compound & system & theory & remark & distance from central Co to ligand H [Å] & distance from central Co to ligand N [Å] & θ(H–Co–N) [deg] & N–Co–N interatomic angle [deg] \\
\hline
gaseous CoH(iPr-amd)⁺ & quintet, cation of: (N,N'-diisopropylacetamidinato)hydridocobalt & ωB97X-D3(BJ) & a ground state's spin is unsure & 1.548 & 2.054 & 140 & 64 \\